Calculated properties

r²SCAN gives double perovskite LiLa2SbO6 a crystal density of 6.48 g/cc, an energy above the convex hull of competing phases of -11 meV per atom and a cohesion energy of 5.77 eV per atom. r2SCAN+rVV10 gives MgGe2Si6Se2 in #164 an E_form of -0.32 eV per atom.